First-principles data

When interstitial Mo in Mo$_5$Si$_3$ (I4/mcm) (in an open site, not as a dumbbell, lowest such form found) is calculated with RPBE + dilute-defect thermodynamics (remark: not checked against measurements), the apparent activation energy of defect formation at 300 °C in the perfectly stoichiometric compound is 5.73 eV, the E$_f$^eff (300 °C, 0.2 at.% excess Mo) is 5.35 eV and the E$_f$^eff (300 °C, 0.2 at.% excess Si) is 6.33 eV.
We ran DFT-LDA on Ga-doped polar orthorhombic Hf$_{0.5}$Zr$_{0.5}$O$_2$ (Pca2₁) with Ga on 6.25% of cation sites and charge-compensating vacancies on 1.56% of O sites ((111) film at +1% biaxial strain, one quasi-random Hf15Zr15Ga2O63 cell, uniform polarization reversal through the tetragonal structure) (remark: not checked against measurements; the tetragonal structure is distorted) and found that its switching barrier E$_b$ is 43.2 meV per formula unit, its energy of the switched state relative to the initial state, with the dopant sites unchanged is 36.5 meV per formula unit and its ½ΔP on switching, c-axis component is 46.3 μC/cm2.
We ran r2SCAN+rVV10 on Sc-doped polar orthorhombic ZrO$_2$ (Pca2₁) with Sc on 6.25% of cation sites and charge-compensating vacancies on 1.56% of O sites ((001) film at -2% biaxial strain, one quasi-random Zr30Sc2O63 cell, uniform polarization reversal with oxygen crossing the cation planes, through Pbcm) and found that its mean displacement of the anion sublattice relative to the cation sublattice is 0.698 angstrom and its effective anion charge averaged over the switching path is -1.95 e.
We ran r2SCAN+rVV10 on a surface O atom (bonded to 3 Zr, and to C of the adsorbate; 0.4 Å below the adsorbate-free surface's top heavy atom) beside reacted hexafluorobutadiene (split into C4F4 (on O and Zr) and 2 × F (on Zr)) on bare monoclinic-phase ZrO$_2$ ($\bar{1}$11) substrate (coverage 0.75 per nm²) (remark: other products may be lower) and found that its smallest bond length d(O–Zr) is 2.33 angstrom, its distance from O to its farthest bonded Zr neighbor is 2.44 angstrom and its O(surface)-C(adsorbate) bond distance is 1.35 angstrom.
When the gas-phase reaction [AlH2Et]2 → 2 AlH2Et is calculated with r2SCAN-D4//PBE0-D3(BJ) (remark: not checked against measurements), the ΔH$_{diss}$(298 K) is 159.5 kJ/mol.
When CH$_2$CHCH$_2$_ad → CH$_2$CCH$_2$_ad + H_ad on IrSi (011) (Si-terminated, axes b < a < c) is calculated with rev-vdW-DF2 (remark: this method missed its lab check), the activation energy from the adsorbed reactant is 1.32 eV.
When Si–H bond scission by OH⁻(aq) in the SiGe model cluster Si(GeH$_3$)$_2$(SiH$_3$)–H (3 further explicit waters, etchant at 1 mol/L, associative path) is calculated with ωB97M-V/SMD//B3LYP-D4 (remark: this method missed its lab check), the ΔG of the reactant complex vs. separated reactants (25 °C) is 33.1 kJ/mol, the relative Gibbs energy of TS1 (Si-O formation, 25 °C, separated reactants taken as zero) is 52.2 kJ/mol, the G$_{rel}$ of the 1st intermediate (adduct, T = 25 °C, referenced to separated reactants) is 25.0 kJ/mol, the Gibbs free energy change ΔG on going from the separated reactants to the second TS (Si–H scission) at 25 °C is 79.0 kJ/mol, the relative free energy of the bond-cleaved second intermediate bearing a new group on its center (25 °C, sum of isolated reactants set to zero) is 59.0 kJ/mol and the relative Gibbs energy of the post-reaction complex (25 °C, separated reactants as zero) is -56.0 kJ/mol.
We ran rev-vdW-DF2 on an ordered monolayer of the sulfonic acid C12H26O3S (R-SO3H → RSO3* + ½ H2, R = dodecyl) on clean Ru(0001) single-crystal surface (4.54 molecules per nm², 2 per cell) (remark: this kind of calculation missed its lab check) and found that its SAM thickness (uncoated surface's top atom to molecules' top atom, H atoms excluded) is 14.9 angstrom.
When the gas-phase ion-pair formation e⁻ + W(OMe) → W⁺ + OCH3⁻ + e⁻ is calculated with B2GP-PLYP-D3(BJ)//ωB97X-D3(BJ) (remark: not checked against measurements; a ground state's spin is unsure), the thermochemical threshold at 0 K is 10.26 eV.
When the reaction cyclo[CH2CH2CH2CH2CH2]* → cyclo[CH2CH2CH2CH2CH]* + H* on Al/Rh-terminated RhAl(110) is calculated with rev-vdW-DF2, the length of the breaking C-H bond in the transition state is 1.72 angstrom, the imaginary frequency of the transition state (magnitude, rigid slab) is 836 cm^-1, the total net Bader charge of the adsorbed species in the TS geometry is -0.15 e and the ΔE$_{ZPE}$‡ for the forward reaction is -0.13 eV.
When scission of surface-bound CHCHO into surface-bound HCO and CH on Ni(111) is calculated with rev-vdW-DF2, the d$_{TS}$(C–C) of the breaking bond is 1.92 angstrom, the imaginary frequency of the transition state (magnitude, rigid slab) is 364 cm^-1, the total net Bader charge of the adsorbed species in the TS geometry is -0.68 e and the ΔE$_{ZPE}$‡ for the forward reaction is -0.07 eV.
We ran ωB97X-D3(BJ) on the pre-reactive complex for gas-phase ligand exchange between SiHCl$_3$ and Al(C$_2$H$_5$)$_3$ to form SiCl$_3$CH$_2$CH$_3$ and AlH(C$_2$H$_5$)$_2$ (singlet) and found that its Al–H distance (bond formed in the reaction) is 3.26 angstrom and its Mayer bond index of the Al-H bond that the reaction creates is 0.00.
When MoNF adsorbed on Mo/N-terminated β-Mo2N(001) is calculated with rev-vdW-DF2 (remark: this method missed its lab check), the E$_f$ (vs. Mo(s), HF(g), NH$_3$(g), H$_2$(g)) is -0.83 eV.
When an O atom (bonded to 3 Ga and 1 Zn; 2.90 Å from the defect) at an O vacancy (charge 0; the missing O was bonded to 3 Ga; nearest metals Ga at 1.6 Å, Ga at 1.8 Å, Ga at 2.4 Å, Zn at 2.7 Å and Ga at 3.5 Å) in a-In–Ga–Zn–O with cation ratio In:Ga:Zn = 1:2:1 is calculated with r2SCAN meta-GGA (remark: not checked against measurements; a learned potential made the glass; with the core hole its sign may differ), the initial-state chemical shift of the O 1s binding energy from its mean in the defect-free film is -0.02 eV and the initial-state contribution to the O 1s binding energy shift, referenced to the same atom with no defect present is 0.03 eV.
When SiHI$_2$ adsorbed on Si-terminated MnP-type RhSi(011) (axes b < a < c) is calculated with RPBE//rev-vdW-DF2 (remark: the same calculation in rev-vdW-DF2 missed its lab check; some starts fell apart, so it may be short-lived), the energy of formation from HI(g), SiH$_4$(g) and H$_2$(g) is -2.04 eV.
When H elimination from cyclo[C(CH$_3$)CH$_2$CH$_2$CH$_2$CH]* to give cyclo[C(CH$_3$)CH$_2$CH$_2$CHCH]* + H* on the Si-terminated (011) face of PtSi (b < a < c) is calculated with rev-vdW-DF2 (remark: this method missed its lab check; the saddle is mainly another motion than the bond's breaking), the activation energy from the adsorbed reactant is 1.16 eV and the saddle-point energy with respect to the gaseous reactant is -0.63 eV.